DFT results

Task: estimate the HSE06+D3(BJ) result for an O dangling bond (backed by two Hf) with Cl in place of the O near the interface of amorphous HfO2 on monolayer WS2 (distance from interface 2 into the amorphous HfO₂: 1.4 Å) (remark: one site in one model; shallow levels aren't counted).
Answer: energetically favored charge state across the whole bandgap of monolayer (ML) WS₂ 0.00 e

Q: What does transition-state theory on optB88-vdW//r²SCAN+rVV10 give for the reaction [C2H3O2]* + Mo(MeCp)(CO)2(NO) → [C2H3O2]Mo(MeCp)(CO)(NO)* + CO (Mo(MeCp)(CO)2(NO) = dicarbonyl(methylcyclopentadienyl)(nitrosyl)molybdenum) at a full inhibitor layer of acetic acid (bound by AcOH + NH2* → C2H3O2* + NH3; 4.3 per nm²) on a-Si₃N₄ surface bearing 4.3 NH₂ groups and 4.3 NH groups per nm² (surface cell area 1.16 nm², p = 10 Pa) (remark: not checked against measurements; an unconfirmed saddle; its edge-sharing tetrahedra may be unusually reactive; one patch of a glass that a learned potential made; the slab has a lower form; with estimated vibrations)?
A: The Arrhenius activation energy E_a with the adsorbed state as initial state, T = 250 °C is 1.91 eV, the decadic logarithm of the rate coefficient in s⁻¹ for reaction out of the adsorbed state at 250 °C is -6.0, the log10(k_rev/s⁻¹) at 250 °C is 7.4 and the log10 of the probability of reaction per gas-surface collision at 250 °C is -14.7.

Q: What does ωB97M-V//ωB97X-D3(BJ) give for gaseous IrOF4 (name: tetrafluorooxoiridium)?
A: The positive-ion energy change on relaxing from the neutral's geometry is -0.64 eV.

Task: estimate the r²SCAN+rVV10 result for ZrO₂ (polar orthorhombic Pca2₁) doped with Cr on 18.8% of the cation sublattice and charge-balanced by vacancies on 4.69% of O sites (zero stress, one Zr₂₆Cr₆O₆₁ special quasirandom structure (SQS)) (remark: the polar phase is strongly distorted).
Answer: average Bader charge of Cr 1.87 e, average Bader charge of Zr 2.68 e and average Bader charge of O -1.32 e

Task: estimate the HSE06 on r²SCAN+rVV10 geometries result for magnesium and tantalum co-doped AlN, hexagonal BN-like polymorph with planarity enforced, 16.7% and 8.33% of cation sites respectively (-3% biaxial strain relative to the wurtzite phase's (0001) plane, one Al₃₆Mg₈Ta₄N₄₈ SQS cell) (remark: not checked against measurements).
Answer: VBM relative to the wurtzite film's VBM (anion-aligned) 0.81 eV and E_CBM − E_CBM(wurtzite film), aligned at the anions -0.42 eV

Q: What does scalar-relativistic r²SCAN give for a pair of neutral Ar and Kr atoms in vacuum (for the lowest-energy unrestricted determinant found)?
A: The expectation value of the S² operator with the atoms 0.2 Å apart is 0.00, the expectation value of the S² operator with the atoms 0.25 Å apart is 0.00, the expectation value of the S² operator with the atoms 0.3 Å apart is 0.00, the expectation value of the S² operator with the atoms 0.35 Å apart is 0.00, the expectation value of the S² operator with the atoms 0.4 Å apart is 0.00 and the expectation value of the S² operator with the atoms 0.45 Å apart is 2.00.

Task: estimate the transition-state theory on optB88-vdW//r²SCAN+rVV10 result for the reaction MoF6 → MoF5* + F* (with one of the surface's OH pulled off it and onto the Mo, so that the unit has no bond to the surface) on amorphous MoO₃ slab with a surface OH density of 4.1 per nm², modeling the native oxide on molybdenum (surface cell area 1.46 nm², p = 10 Pa) (remark: r2SCAN+rVV10 missed its lab check on sticking probabilities; from a constrained structure, not a true saddle; one patch of a glass that a learned potential made; with estimated vibrations).
Answer: Arrhenius activation energy E_a with the adsorbed state as initial state, T = 250 °C 0.36 eV, decadic logarithm of the rate coefficient in s⁻¹ for reaction out of the adsorbed state at 250 °C 10.5 and log10 of the forward rate per site in s⁻¹ at 250 °C, ignoring the reverse reaction -0.4

Q: What does r²SCAN give for the La adatom on the Si-terminated LaSi₂(112) surface (ThSi₂ structure) (non-reconstructed surface, lowest-γ termination) (remark: not checked against measurements; uses lower magnetic states in which it wasn't relaxed; this ideal face wouldn't be stable in equilibrium)?
A: The effective formation energy at 300 °C relative to the stoichiometric bulk crystal is 3.09 eV.

Task: estimate the r²SCAN+rVV10 result for GaMe3 adsorbed on bare rutile TiO2(110) (associative (non-dissociative) adsorption at 0.87 nm⁻²) (remark: at best metastable, as a reacted form is lower in r2SCAN+rVV10).
Answer: surface deformation energy 0.26 eV, adsorbate deformation energy 0.48 eV, interaction energy between the deformed adsorbate and the deformed surface -1.63 eV and E_c^nl contribution to E_ads -0.51 eV

Q: What does GGA-PBEsol give for the [011]-oriented step edge on the aluminum-terminated (100) face of AlNi (Pm3̄m) (unreconstructed, one layer high, from the vicinal (5 -1 1) surface with terraces 10.1 Å wide, third lowest-energy edge termination in PBEsol at midway chemical potentials, whose least coordinated atom is Al with 4 neighbours, with 1 more Al atom per period than the crystal and its terraces would have, for the Ni atom with 11 neighbours within 2.98 Å)?
A: The outward relaxation perpendicular to the vicinal surface relative to the bulk-terminated position is -0.04 angstrom, the average change from bulk in the lengths of bonds to neighboring atoms is -1.4 % and the centre of gravity of the occupied d states referenced to the Fermi energy is -2.53 eV.

Q: What does r²SCAN molecular dynamics give for a recoiling O atom in Al2O3 (corundum structure, bonded to 4 Al, 190-atom cell at 0 K, kicked about 3° off [-1010], 48° from pointing at a bonded neighbour, on a line that passes 0.1 Å from the O atom 2.5 Å ahead) (remark: not checked against measurements)?
A: The stored defect energy after relaxation (22.6 eV PKA) is 11.20 eV and the stored defect energy after relaxation (24.8 eV PKA) is 11.44 eV.

Q: What does r²SCAN+rVV10//rev-vdW-DF2 give for CCC on Si-terminated MnP-type RhSi(011), axes b < a < c (remark: the same calculation in rev-vdW-DF2 missed its lab check)?
A: The formation energy relative to CH₄(g) and H₂(g) is 7.12 eV.

Task: estimate the r²SCAN-D4//PBE0-D3(BJ) result for the gas-phase reaction ZrCl3(OSiH3) → ZrCl3 + OSiH3 (remark: not checked against measurements).
Answer: bond dissociation energy at 298 K (as an enthalpy) 534.9 kJ/mol

Task: estimate the r²SCAN+rVV10 result for a fluorine-terminated MgO(111) slab with 13.1 bridging F per nm², modified by substituting 2 F for each of 1.1 O atoms per nm² (0.92 nm^2 surface supercell) (remark: a rebuilt layer, which a real surface needn't reach; from a provisional projection).
Answer: mean ICOHP prior to modification of the retained back-bonds to F and O neighbours, for surface Mg later bound to 1 newly introduced F -1.36 eV and average ICOHP per intact back bond to F or O on the modified surface, for surface Mg coordinated by 1 added F -1.42 eV

Experimentally, TiN (Fm-3m) has a work function of 4.7 eV.
Task: estimate the RPBE on rescaled PBEsol geometries result for TiN(223) surface (Fm3̄m) (unreconstructed stepped surface with N-terminated (111) terraces, edge termination favoured by PBEsol at midpoint chemical potentials, minimum coordination number 3 (on N), N-deficient by 0.33 atoms per period vs. bulk and terraces) (remark: not checked against measurements).
Answer: work function φ 5.80 eV

Q: What does r²SCAN+rVV10 give for a single Ni adatom on a pseudomorphic Ni overlayer one atomic layer thick on Cu(111) (remark: not checked against measurements; the added element's arrangement is assumed)?
A: The E_a for hopping along the fast-diffusion direction is 0.135 eV.